Computed values

r²SCAN+U run on V6CrLiO8 (P2/m) finished: heat of formation = -2.16 eV per atom
r²SCAN+U run on Cr3Ag4K2O12 (P1), without spin polarization finished: heat of formation = -1.41 eV per atom
DFT (r2SCAN) run on Mo4Li7N8 (R-3m) finished: heat of formation = -0.78 eV per atom
DFT (r2SCAN) run on Rh3CdPbS2 (R-3m) finished: heat of formation = -0.47 eV per atom